## BiSbTe₃ (P2/m), Co_Sb, chemically ordered alloy
r2SCAN+rVV10 results
remark: this charge state isn't settled
shortest Co–Te bond length, q = 0: 2.63 Å
Co displacement from the ideal lattice site, charge state 0: 0.29 Å
shortest Co–Te bond length, q = -1: 2.72 Å
Co displacement from the ideal lattice site, charge state -1: 0.08 Å

## 2H-MoTe2 (P63/mmc), Co on Mo's site
HSE results
remark: this charge state isn't settled
shortest Co–Te bond length, q = -3: 2.57 Å
Co displacement from the ideal lattice site, charge state -3: 0.13 Å